Simulation summary

Within transition-state theory on rev-vdW-DF2//r2SCAN+rVV10, the reaction Ru(C6H6)(chd) → C12H13Ru* + H* (by C-H scission; Ru(C6H6)(chd) = (benzene)(1,3-cyclohexadiene)ruthenium) on bare C54-TiSi2(001) (1.57 nm² cell, gas at 10 Pa) (remark: this method missed its lab check on sticking probabilities; a higher saddle may lie on the way; the adsorbed molecule has a nearly broken bond; the slab has a lower form) is found to have an Arrhenius E$_{a}$ of the reaction from the adsorbed state at 250 °C of 0.56 eV and a log10 of the rate constant from the adsorbed state in s⁻¹ at 250 °C of 8.7. The reaction HfCl4 → HfCl4* (between the inhibitors) at a full inhibitor layer of p-toluidine (bound by toluidine → C7H8N* + ½ H2; 4.0 per nm²), less one molecule per cell, on bare Cu(111) (1.48 nm² cell, gas at 10 Pa) was studied in transition-state theory on rev-vdW-DF2//r2SCAN+rVV10 (remark: not checked against measurements; from a constrained structure, not a true saddle; the inhibitors move aside, over an unknown barrier; the top may be a constrained point on the way into the layer; with estimated vibrations), where its Arrhenius E$_{a}$ of the reaction from the adsorbed state at 250 °C equals 0.68 eV, its log10 of the rate constant from the adsorbed state in s⁻¹ at 250 °C equals 6.6, its log10 k$_{r}$ (reverse reaction, k$_{r}$ in s⁻¹) at 250 °C equals -3.6 and its log10 γ (γ = reaction probability per collision) at 250 °C equals -6.8. Within transition-state theory on ωB97M-V//r2SCAN+rVV10, the reaction O-H* + HfCpCl3 → O-HfCl3* + CpH (HfCpCl3 = trichloro(cyclopentadienyl)hafnium) at a full inhibitor layer of acetic acid (bound by AcOH + OH* → C2H3O2* + H2O; 6.7 per nm²), less one molecule per cell, on amorphous HfO2 with 6.7 OH per nm² (1.19 nm² cell, gas at 10 Pa) (remark: not checked against measurements; a lower path may exist; a surface atom is drawn up, over an unknown barrier; an unconfirmed saddle; one patch of a glass that a learned potential made; the top may be a constrained point on the way into the layer; with estimated vibrations) is found to have an Arrhenius E$_{a}$ of the reaction from the adsorbed state at 250 °C of 2.19 eV, a log10 of the rate constant from the adsorbed state in s⁻¹ at 250 °C of -8.0, a log10 k$_{r}$ (reverse reaction, k$_{r}$ in s⁻¹) at 250 °C of 0.1 and a log10 γ (γ = reaction probability per collision) at 250 °C of -13.8. Within transition-state theory on rev-vdW-DF2//r2SCAN+rVV10, the reaction O-H* + MoO2Cl2 → O-MoO2Cl* + HCl at a full inhibitor layer of butylphosphonic acid (bound by BuPO3H2 → PC4H10O3* + H*; 2.8 per nm²) on wurtzite CoO(0001) with 5.7 bridging OH per nm² (a model of native cobalt oxide) (1.40 nm² supercell, gas pressure 10 Pa) (remark: not checked against measurements; an unconfirmed saddle; its electronic state is in doubt; this method nearly closes the oxide's gap; with estimated vibrations) is found to have an Arrhenius E$_{a}$ of the reaction from the adsorbed state at 400 °C of 0.78 eV, a log10 of the rate constant from the adsorbed state in s⁻¹ at 400 °C of 7.4 and a log10 γ (γ = reaction probability per collision) at 400 °C of -4.8. Within transition-state theory on rev-vdW-DF2//r2SCAN+rVV10, the reaction HfCl4 → HfCl3* + Cl* at a full inhibitor layer of bis(dimethylamino)dimethylsilane (bound by SiMe2(NMe2)2 → SiC4H12N* + C2H6N*; 1.3 per nm²) on clean W(110) (1.48 nm² supercell, gas pressure 10 Pa) (remark: not checked against measurements; from a constrained structure, not a true saddle; the inhibitors move aside, over an unknown barrier; the top may be a constrained point on the way into the layer; with estimated vibrations) is found to have an Arrhenius E$_{a}$ of the reaction from the adsorbed state at 250 °C of 0.24 eV and a log10(r$_{fwd}$ / s⁻¹) per site at 250 °C, reverse reaction neglected of -0.7. The reaction O-H* + Ru(tmm)(CO)3 → O-Ru(CO)3(tmm·H)* (Ru(tmm)(CO)3 = tricarbonyl(trimethylenemethane)ruthenium) at a full inhibitor layer of (dimethylamino)trimethylsilane (bound by SiMe3(NMe2) + H* → SiC3H9* + C2H7N; 2.3 per nm²) on hydroxylated rutile SnO2(110), with 4.7 terminal OH and 4.7 bridging OH per nm² (1.29 nm² cell, gas at 10 Pa) was studied in transition-state theory on HSE06-D3(BJ)//r2SCAN+rVV10 (remark: not checked against measurements; from a constrained structure, not a true saddle; other bonds change too; sensitive to the slab's thickness; with estimated vibrations), where its Arrhenius E$_{a}$ of the reaction from the adsorbed state at 250 °C equals 3.49 eV, its log10 of the rate constant from the adsorbed state in s⁻¹ at 250 °C equals -20.7 and its log10 γ (γ = reaction probability per collision) at 250 °C equals -35.0. The reaction Mo(CO)6 → Mo(CO)5* + CO* at a full inhibitor layer of benzotriazole (bound by benzotriazole → C6H4N3* + ½ H2; 5.0 per nm²), less one molecule per cell, on bare TiN(100) (1.78 nm² cell, gas at 10 Pa) was studied in transition-state theory on optB88-vdW//r2SCAN+rVV10 (remark: not checked against measurements; a higher saddle may lie on the way; with estimated vibrations), where its Arrhenius E$_{a}$ of the reaction from the adsorbed state at 250 °C equals 3.54 eV, its log10 of the rate constant from the adsorbed state in s⁻¹ at 250 °C equals -23.5 and its log10 γ (γ = reaction probability per collision) at 250 °C equals -36.2. Within transition-state theory on r2SCAN+rVV10, the reaction O-H* + MoF6 → O-MoF5* + HF (with that O pulled off the surface in the product's settled form) on hydroxylated wz-ZnO(0001) slab with a bridging OH surface density of 5.6 nm⁻² (1.08 nm² supercell, gas pressure 10 Pa) (remark: this method missed its lab check on sticking probabilities; includes a rearrangement of the surface; the polar slab has an unscreened field; the saddle may be that of another motion) is found to have an Arrhenius E$_{a}$ of the reaction from the adsorbed state at 250 °C of 1.02 eV, a log10 of the pre-exponential factor for the reaction from the adsorbed state in s⁻¹ at 250 °C of 15.7 and a log10 of the rate constant from the adsorbed state in s⁻¹ at 250 °C of 5.9. Within transition-state theory on r2SCAN+rVV10, the reaction RuCpEt(CO)2 → Ru(C5H5)Et(CO)* + CO (RuCpEt(CO)2 = dicarbonyl(cyclopentadienyl)(ethyl)ruthenium) at a full inhibitor layer of acetic acid (bound by AcOH + OH* → C2H3O2* + H2O; 3.4 per nm²) on amorphous SiO2 with 4.1 OH per nm² (1.45 nm² cell, gas at 10 Pa) (remark: not checked against measurements; an unconfirmed saddle; one patch of a glass that a learned potential made; the slab has a lower form; with estimated vibrations) is found to have an Arrhenius E$_{a}$ of the reaction from the adsorbed state at 250 °C of 2.38 eV, a log10 of the pre-exponential factor for the reaction from the adsorbed state in s⁻¹ at 250 °C of 13.1, a log10 of the rate constant from the adsorbed state in s⁻¹ at 250 °C of -9.9, a log10 k$_{r}$ (reverse reaction, k$_{r}$ in s⁻¹) at 250 °C of 10.5 and a log10 γ (γ = reaction probability per collision) at 250 °C of -21.8. The reaction O-H* + Ru(EtCp)2 → O-Ru(EtCp)* + EtCpH (Ru(EtCp)2 = bis(ethylcyclopentadienyl)ruthenium) on Si-OH/Ge-H-terminated Si$_{0.5}$Ge$_{0.5}$(100), every dimer having OH on its Si and H on its Ge, on alternate sides of the row (1.22 nm² supercell, gas pressure 10 Pa) was studied in transition-state theory on rev-vdW-DF2//r2SCAN+rVV10 (remark: this method missed its lab check on sticking probabilities; one random arrangement of the alloy), where its Arrhenius E$_{a}$ of the reaction from the adsorbed state at 250 °C equals 1.88 eV, its log10 of the rate constant from the adsorbed state in s⁻¹ at 250 °C equals -6.6, its log10 k$_{r}$ (reverse reaction, k$_{r}$ in s⁻¹) at 250 °C equals 7.3 and its log10 γ (γ = reaction probability per collision) at 250 °C equals -16.5. The reaction N-H* + Si(NCO)4 → N-Si(NCO)3* + HNCO on a-Si$_{3}$N$_{4}$ surface bearing 4.3 NH$_{2}$ groups and 4.3 NH groups per nm² (1.16 nm² supercell, gas pressure 10 Pa) was studied in transition-state theory on optB88-vdW//r2SCAN+rVV10 (remark: r2SCAN+rVV10 missed its lab check on sticking probabilities; its edge-sharing tetrahedra may be unusually reactive; one patch of a glass that a learned potential made; the slab has a lower form), where its Arrhenius E$_{a}$ of the reaction from the adsorbed state at 250 °C equals 0.39 eV, its log10 of the rate constant from the adsorbed state in s⁻¹ at 250 °C equals 7.4, its log10 k$_{r}$ (reverse reaction, k$_{r}$ in s⁻¹) at 250 °C equals 2.6 and its log10 γ (γ = reaction probability per collision) at 250 °C equals -2.8. The reaction O-H* + RuO4 → O-RuO3(OH)* on a-Al$_{2}$O$_{3}$ slab with 7.2 surface OH per nm² (1.11 nm² supercell, gas pressure 10 Pa) was studied in transition-state theory on rev-vdW-DF2//r2SCAN+rVV10 (remark: this method missed its lab check on sticking probabilities; includes a surface proton's move; one patch of a glass that a learned potential made; the slab has a lower form), where its Arrhenius E$_{a}$ of the reaction from the adsorbed state at 250 °C equals 1.41 eV, its log10 of the rate constant from the adsorbed state in s⁻¹ at 250 °C equals -1.7 and its log10(r$_{fwd}$ / s⁻¹) per site at 250 °C, reverse reaction neglected equals -7.9. The reaction Ru(EtCp)2 → C14H17Ru* + H* (by C-H scission; Ru(EtCp)2 = bis(ethylcyclopentadienyl)ruthenium) at a full inhibitor layer of butyl(dimethylamino)dimethylsilane (bound by SiMe2(nBu)(NMe2) → SiC8H20N* + ½ H2; 1.9 per nm²), less one molecule per cell, on clean Ru(0001) (1.57 nm² supercell, gas pressure 10 Pa) was studied in transition-state theory on rev-vdW-DF2//r2SCAN+rVV10 (remark: not checked against measurements; an unconfirmed saddle; the inhibitors move aside, over an unknown barrier; with estimated vibrations), where its Arrhenius E$_{a}$ of the reaction from the adsorbed state at 250 °C equals 0.79 eV, its log10 of the rate constant from the adsorbed state in s⁻¹ at 250 °C equals 5.4, its log10 k$_{r}$ (reverse reaction, k$_{r}$ in s⁻¹) at 250 °C equals -11.0 and its log10 γ (γ = reaction probability per collision) at 250 °C equals -4.1. Within transition-state theory on rev-vdW-DF2//r2SCAN+rVV10, the reaction MoH2(C5H5)* + H2 → MoH3(C5H5)* + H* (with that H on an atom that held the fragment) on amorphous WO3 with 4.1 OH per nm² (a model of tungsten's native oxide), carrying the product of O-H* + MoCp2H2 → O-MoH2(C5H5)* + CpH (1.46 nm² supercell, gas pressure 10 Pa) (remark: not checked against measurements; a higher saddle may lie on the way; an unconfirmed saddle; one patch of a glass that a learned potential made) is found to have an Arrhenius E$_{a}$ of the reaction from the adsorbed state at 250 °C of 0.85 eV, a log10 of the rate constant from the adsorbed state in s⁻¹ at 250 °C of 2.5 and a log10(r$_{fwd}$ / s⁻¹) per site at 250 °C, reverse reaction neglected of -5.7. The reaction MoOCl(μ-O)* + H2 → MoHCl(OH)(μ-O)* on Si(100)-(2×1), with one H on each dimer atom, carrying the product of Si-H* + MoO2Cl2 → Si-MoO2Cl* + HCl (with one of its O inserted into a bond of the surface) (1.18 nm² supercell, gas pressure 10 Pa) was studied in transition-state theory on optB88-vdW//r2SCAN+rVV10 (remark: not checked against measurements; a barrierless path may exist; a spin crossing wasn't calculated; its electronic state is in doubt; the path was followed in a higher electronic state; the precursor's own reaction is doubtful), where its Arrhenius E$_{a}$ of the reaction from the adsorbed state at 250 °C equals 1.18 eV and its log10 of the rate constant from the adsorbed state in s⁻¹ at 250 °C equals 1.8. The reaction MoCl5 → MoCl4* + Cl* at a full inhibitor layer of (dimethylamino)dimethyl(octyl)silane (bound by SiMe2(nOct)(NMe2) → SiC12H28N* + ½ H2; 2.6 per nm²) on bare Mo(110) (1.54 nm² cell, gas at 10 Pa) was studied in transition-state theory on rev-vdW-DF2//r2SCAN+rVV10 (remark: not checked against measurements; each molecule is taken to wait as the bound ion; from a constrained structure, not a true saddle; the adsorbed precursor is ionized, so this holds only at about one per cell; with estimated vibrations), where its Arrhenius E$_{a}$ of the reaction from the adsorbed state at 400 °C equals 1.60 eV, its log10 of the rate constant from the adsorbed state in s⁻¹ at 400 °C equals 0.0 and its log10(r$_{fwd}$ / s⁻¹) per site at 400 °C, reverse reaction neglected equals 0.0. Within transition-state theory on rev-vdW-DF2//r2SCAN+rVV10, the reaction Hf(NMe2)4 → C8H23HfN4* + H* (by C-H scission, on the surface's metal atoms; Hf(NMe2)4 = tetrakis(dimethylamido)hafnium) at a full inhibitor layer of bis(dimethylamino)dimethylsilane (bound by SiMe2(NMe2)2 → SiC4H12N* + C2H6N*; 1.3 per nm²), less one molecule per cell, on bare cubic TaN(100), distorted (1.54 nm² supercell, gas pressure 10 Pa) (remark: not checked against measurements; its electronic state is in doubt; the ideal slab's distortion is peculiar to this cell; with estimated vibrations) is found to have an Arrhenius E$_{a}$ of the reaction from the adsorbed state at 250 °C of 0.22 eV, a log10 of the rate constant from the adsorbed state in s⁻¹ at 250 °C of 11.0, a log10 k$_{r}$ (reverse reaction, k$_{r}$ in s⁻¹) at 250 °C of 6.8 and a log10 γ (γ = reaction probability per collision) at 250 °C of 0.0.